At the DFT-PBEsol level, wurtzite Al0.75Sc0.25N with Y on 8.33% of the cation sites ((0001) film at -1% biaxial strain, one quasi-random Al32Sc12Y4N48 cell) (remark: the same calculation in r2SCAN+rVV10 missed its lab check) shows an electromechanical coupling coefficient k_t² of 16.0 %. At the rev-vdW-DF2 level, substitutional Sn at a site 2.2 Å below the Rh(111) surface shows a Sn height above the topmost atoms of the clean surface of -2.10 Å, an off-site relaxation distance of tin of 0.06 Å, a nearest Sn–Rh separation of 2.71 Å, an AIM atomic charge q_Sn of 0.93 e and a largest atomic displacement in the host lattice of 0.10 Å.